Computed values

crystal & symmetry & method & enthalpy of formation [eV atom⁻¹] \\
\hline
Pb5C3Ge2 & P3m1 & optB88-vdW & 1.05 \\